Simulation summary

formula  system  theory  remark  N↑ − N↓ in the atom's Voronoi cell [electrons]
Si (elemental silicon)  Zn-B pair (Zn_Si–B_Si), charge 0, spin 1/2, about Cs symmetry, nucleus: Si with 4 Si at 2.36 to 2.37 Å, 3.81 Å from the atom with the most spin, mean of 2 alike, the higher in isotropic coupling's size of 2 such  DD-PBE0 on HSE06 geometries  the ground state is unsure; probably depends on the cell's size  0.027